DFT results

compound & system & method & d(Pt–C) of the breaking bond [Å] & Mayer bond index of the breaking Pt···C bond & d(H–N) of the breaking bond [Å] & Mayer bond index of the breaking H···N bond & length of the forming Pt–N bond [Å] & Pt–N Mayer bond order (forming bond) \\
\hline
transition state of the gas-phase protolysis Pt(CH3)2(NH2)Cp + NH3 → Pt(CH3)(NH2)2Cp + CH4 & reaction path with 2S+1 = 1 & ωB97X-D3(BJ) & 2.33 & 0.44 & 1.41 & 0.30 & 2.08 & 0.65 \\